{"compound": "clean Si(100)-p(2×2) with buckled dimers", "system": "one impact of a neutral 15 eV Ar atom, launched straight down at a 0 K slab, toward a spot 0.1 Å from the highest Si atom, on a line 0.10 Å from a top Si and 1.82 Å from another Si 1.4 Å below the top, depths counted down from the highest host atom, negative values lying above it", "method": "r2SCAN molecular dynamics", "remark": "one trajectory, not a mean", "projectile–nearest-atom separation at 74.3 fs [Å]": 3.24, "projectile–nearest-atom separation at 114.9 fs [Å]": 3.40, "projectile–nearest-atom separation at 198.9 fs [Å]": 3.32, "projectile–nearest-atom separation at 267.9 fs [Å]": 3.43, "projectile–nearest-atom separation at 366.9 fs [Å]": 3.72, "projectile–nearest-atom separation at 432.9 fs [Å]": 4.11}
{"compound": "otherwise hydrogen-terminated Si(001) 2x1 surface", "system": "reaction Si2H6(g) → SiH3* + SiH3* (dissociative adsorption; SiH3 goes to the Si atom and SiH3 to the Ge atom) at the two atoms of one dimer (bare Si and bare Ge), lateral cell area of 2.36 nm²", "method": "transition-state theory on ωB97M-V//r2SCAN+rVV10", "remark": "r2SCAN+rVV10 missed its lab check on barriers", "lg(r/s⁻¹) per free surface site, gas → TS, 1 Torr, 400 °C": 0.6, "lg(r/s⁻¹) per free surface site, gas → TS, 1 Torr, 600 °C": 0.9, "lg(r/s⁻¹) per free surface site, gas → TS, 1 Torr, 800 °C": 1.1, "lg(r/s⁻¹) per free surface site, gas → TS, 1 Torr, 1000 °C": 1.2, "common logarithm of the rate constant in s⁻¹ for the adsorbed reactant to cross the barrier at 400 °C": 6.9, "common logarithm of the rate constant in s⁻¹ for the adsorbed reactant to cross the barrier at 600 °C": 8.1}